Simulation summary

Formula	Symmetry	System	Theory	Result
H4MnNBr3	P63	on the lattice of H4FeNBr3	DFT-PBEsol	largest spin moment on one atom 4.344 μB
Mn₃Sn₂Se₂	R3̄m	AFM stacking of FM (0001) layers	MS0	largest spin moment on one atom 1.823 μB
AgCu₂PS₄	I4̄2m	-	PBE0	calculated band gap 3.3 eV
Y2IrPd3	R-3m	at 8 GPa	DFT-r2SCAN	volume 18 Å³ per atom